{"compound": "a free-standing (011) film of 8 cation layers cut from polar orthorhombic (Pca21) ZrO2", "system": "polar axis c, with 2 × (OH⁻ added on the positive face and H⁺ added on the negative face) per 38 Å² cell", "method": "r²SCAN+rVV10", "remark": "not checked against measurements; includes the effect of the field from its faces' net charge; it may have no barrier to the lower form; only metastable", "E_rel with respect to the lowest minimum located for this film [meV per cation]": 6}